Simulation summary

We ran r2SCAN meta-GGA on LiTlMgTe$_{2}$ [P4$_{2}$/mmc] and found that its ρ$_{calc}$ is 5.39 g/cm³, its signed distance to the hull of all other phases (positive above) is 28 meV/atom and its cohesive energy per atom is 2.84 eV per atom.